{"formula": "orthorhombic Sc2Co2Zn", "sg": "No. 71", "case": "(100) slab, 5.9 Å slab", "xc": "hybrid DFT (HSE06)", "remark": "doubtful: it includes the strain energy of another functional's geometry", "surface energy γ [J m⁻²]": 1.83}
{"formula": "hexagonal WMo3S4Se4", "sg": "No. 187", "case": "neutral selenium-on-molybdenum antisite (next to 6 S), 36-atom simulation cell, with respect to the elemental phases", "xc": "TM", "remark": "doubtful: it includes the strain energy of another functional's geometry", "formation enthalpy [eV]": 5.49}
{"formula": "orthorhombic CuInTe2", "sg": "No. 31", "case": "(100) slab, 6.6 Å slab", "xc": "PET-OMat-S+D3(BJ) (machine-learned potential)", "surface energy γ [J m⁻²]": 0.48}
{"formula": "monoclinic Cd5HgSe4Te2", "sg": "No. 8", "case": "bismuth substitutional on tellurium (next to 3 Cd and 1 Hg), site fraction 1/6", "xc": "hybrid DFT (HSE06)", "calculated largest gap near EF [eV]": 0.260, "calculated energy separation between the highest filled and lowest empty states [eV]": 0.000}
{"formula": "Rb2NaMnF6", "case": "thin film exposing the (100) face, slab thickness of about 12 Å", "xc": "hybrid DFT (HSE06)", "net magnetic moment μ [μ_B/atom]": 0.40}
{"formula": "tetragonal YAgCu", "sg": "No. 107", "case": "(110) slab, 5.0 Å slab", "xc": "DFT (r2SCAN)", "calculated VBM–CBM gap [eV]": 0.00}
{"formula": "orthorhombic Hf2ZrIrN", "sg": "No. 63", "xc": "DFT (PBEsol)", "remark": "without LO-TO splitting", "ω_max(Γ) [1/cm]": 510}
{"formula": "Ta2MoN3", "sg": "Pmc21", "case": "neutral N vacancy (next to 5 Ta), 24-atom cell, from the pure elements", "xc": "DFT (r2SCAN)", "formation enthalpy [eV]": 3.42}
{"formula": "FeAlF6", "sg": "P-31c", "case": "neutral Al vacancy, 48-atom cell", "xc": "DD-RSH-CAM", "calculated largest gap near EF [eV]": 6.608, "calculated energy separation between the highest filled and lowest empty states [eV]": 1.808, "M_tot per cell [μ_B]": 27, "largest on-site spin moment [μ_B]": 4.294}
{"formula": "K2PdF6", "sg": "P-3m1", "case": "neutral Pd interstitial, 27-atom cell", "xc": "HISS", "remark": "doubtful", "calculated largest gap near EF [eV]": 2.442}
{"formula": "Au2Ag3", "sg": "I4/mmm", "case": "Li substituting for Ag (next to 8 Ag and 4 Au), 1 in 15", "xc": "r²SCAN+SOC", "remark": "doubtful: it includes the strain energy of another functional's geometry", "substitution energy [eV]": -0.73}
{"formula": "hexagonal Y5Ge3O", "sg": "No. 193", "case": "lanthanum substitutional on yttrium (8-fold site), site fraction 1/20", "xc": "DFT (PBEsol)", "substitution energy [eV]": 0.66}